Simulation summary

At the PET-OMAD-S (machine-learned potential) level, InGa3Sb4 (Pmm2) shows an average volume per atom of 30 Å^3/atom.

At the PBEsol level, ordered Zr0.25Ti0.75Se2 (P-4m2) shows an E_f of -1.0 eV atom⁻¹.

At the PBE level, InP3O9 (Cc) (+0.8% biaxial strain in the (001) plane) shows a unit-cell parameter a of 13.92 Å, a lattice parameter b of 6.747 Å, a lattice parameter c of 9.827 Å, a density of 3.194 g/cm³, a mean NN distance of 1.573 Å and a shortest P–X distance (X in the first shell) of 1.494 Å. As measured, unstrained InP3O9 (monoclinic, Cc) has a density of 3.41 g/cm³ (experimental density).

At the PBE level, TiTaRu2 (Fm-3m) shows an average Fermi velocity of 3.353 10⁵ m/s, a VRH shear modulus G of 73.89 GPa, a polycrystalline Young's modulus (Hill) of 200.6 GPa, a second-order elastic constant C11 of 311.1 GPa, a second-order elastic constant C12 of 196.4 GPa and a second-order elastic constant C44 of 87.51 GPa.